First-principles data

| Crystal | Space group | Case | Method | Remark | Result |
|---|---|---|---|---|---|
| TiN (100), bare | - | reaction Ru(tmm)(CO)3 → Ru(tmm)(CO)2* + CO* (Ru(tmm)(CO)3 = tricarbonyl(trimethylenemethane)ruthenium) at a full inhibitor layer of trichloro(propyl)silane (bound by Si(nPr)Cl3 → SiC3H7Cl2* + Cl*; 1.7 per nm²), A = 1.78 nm², P = 10 Pa | transition-state theory on optB88-vdW//r²SCAN+rVV10 | not checked against measurements; from a constrained structure, not a true saddle; with estimated vibrations | Arrhenius activation energy E_a with the adsorbed state as initial state, T = 250 °C 1.54 eV; common logarithm of the forward reaction rate coefficient (per second, from the adsorbed state) at 250 °C -1.8; log10 k_r (reverse reaction, k_r in s⁻¹) at 250 °C 2.2; log10(forward TOF / s⁻¹) at 250 °C, without the back reaction -5.3 |
| clean Co(0001) | - | surface Co atom (bonded to 9 Co, and to S of the adsorbate; 0.1 Å above the adsorbate-free surface's top heavy atom) beside reacted H2S (split into S (on Co) and 2 × H (on Co)), adsorbed at an areal density of 1.19/nm² | RPBE ΔSCF on r²SCAN+rVV10 geometries | other products may be lower; about the mean of a spin-split line | Co 2p3/2 binding energy shift relative to the substrate peak -0.04 eV |
| (In, W) co-doped rutile TiO2 with 2 In and 1 W on Ti sites in 8 formula units | - | most stable configuration found, fully relaxed cell, orthorhombic Imm2, parent rutile axes with a ≤ b | DFT-PBEsol | the same calculation in r2SCAN+rVV10 missed its lab check; the cell is polar, so this may be a frozen ferroelectric's response; undoped rutile TiO2 comes out much too soft | a-axis soft-mode frequency 45 cm⁻¹; soft-mode frequency (E ∥ b) 45 cm⁻¹; soft phonon frequency for polarization along c 63 cm⁻¹; soft-mode dielectric strength normalised to the sum over all polar phonons (E ∥ a) 0.82; relative weight of the soft mode in the phonon part of the permittivity (E ∥ b) 0.82; soft-mode fraction of the ionic dielectric constant along c 0.37 |
| Cl atom transfer from adsorbed Al(C2H5)2Cl to the Al-terminated θ-CuAl2(001) surface, leaving Al(C2H5)2* | - | - | harmonic transition-state theory on optB88-vdW//rev-vdW-DF2 | the same calculation in rev-vdW-DF2 missed its lab check on barriers | log₁₀ of the forward rate constant k_f (s⁻¹) at 200 °C 8.9; log₁₀ of the forward rate constant k_f (s⁻¹) at 300 °C 9.5; log₁₀ of the forward rate constant k_f (s⁻¹) at 400 °C 9.9; common logarithm of the rate constant of the back reaction in s⁻¹ per site, at 300 °C and unit coverages 12.9; log10 of the reactive uptake coefficient per gas-surface collision at T = 300 °C 0.0 |
| hydroxyl-covered wurtzite ZnO(0001) (bridging OH coverage 5.6 nm⁻²) | - | tetrakis(dimethylamido)hafnium adsorbed, A = 1.08 nm², P = 10 Pa | transition-state theory on HSE06-D3(BJ)//r²SCAN+rVV10 | not checked against measurements; includes a rearrangement of the surface; the polar slab has an unscreened field | common logarithm of the fraction of sites occupied by the intact molecule at equilibrium at 250 °C, disregarding reactions 0.0 |
| wurtzite AlN co-doped with 25% Mg and 25% Hf on the cation sublattice, with the dopants restricted to every other basal plane | - | fully relaxed Al24Mg12Hf12N48 supercell | DFT (LDA) | - | low-frequency dielectric constant for E ⊥ c, clamped cell 10.10; static dielectric constant along c at fixed strain 12.50 |
| the reaction Co(CH2CHCH)* → Co* + CH2CHCH* on Al/Co-terminated CoAl(110) | - | - | rev-vdW-DF2 | this method missed its lab check; the program warned about an electronic state | forward activation barrier from the adsorbed reactant 0.32 eV |
| a free-standing (110) film of 8 cation layers cut from monoclinic (P21/c) HfO2 | - | with 1 × (O replaced by 2 F) on each face per 38 Å² cell | r²SCAN+rVV10 | not checked against measurements | surface energy (mean of both faces, relative to the crystal and free HF and H2O at 0 K) 0.64 J m⁻²; ΔE vs. bulk m-phase (P21/c) and free HF and H2O at 0 K 189.2 meV per cation; E(products) − E(reactants) per O replaced by 2 F when the clean slab reacts with HF and liberates H2O -2.979 eV; vacuum-level difference ΔE_vac between the two sides (absolute value) 0.00 eV; IP − IP_bare (each from the bulk valence band edge and averaged over both faces) 2.29 eV |
| BN(C(CH3)(NCH3))(CH3) on Ni(111) | - | - | rev-vdW-DF2 | - | shortest B–Ni bond length between adsorbate and surface 1.92 angstrom; shortest N–Ni bond length between adsorbate and surface 1.96 angstrom; B–N bond length in the adsorbate 1.45 angstrom; longest N-C bond length in the adsorbate 1.47 angstrom; r(C–C) within the adsorbate 1.50 angstrom |
| gas-phase reaction Zr(N(CH3)2)3Cp → ZrH(N(CH3)2)2Cp + CH3NCH2 | - | - | ωB97M(2)//PBE0-D3(BJ) | the same calculation in ωB97M-V missed its lab check on main-group barriers; the saddle lies below the separated products | enthalpy barrier at 298 K for one step 177.1 kJ mol⁻¹ |
| isolated Sb atom on substrate-free 1T-HfSe2 single layer with a cross-layer Se vacancy pair on nearest-neighbour top and bottom sites | - | - | r²SCAN+rVV10 | not checked against measurements; may not be converged; the empty opening is metastable; leaving the opening costs more | energy barrier for passing through the monolayer from the landing site 1.80 eV |
| wurtzite GaN | P63mc | Al on Ga's site next to a vacancy of Ga, charge -2, spin 1/2, about C1 symmetry, nucleus: Ga with 4 N at 1.92 to 1.96 Å, 1.92 Å from the atom with the most spin | DFT-HSE06 | the isotropic part lacks core polarization | principal value of A(⁶⁹Ga) closest to zero -101 MHz; ⁶⁹Ga principal hyperfine coupling constant (second largest in magnitude) -104 MHz; largest-magnitude principal value of the ⁶⁹Ga hyperfine tensor -104 MHz |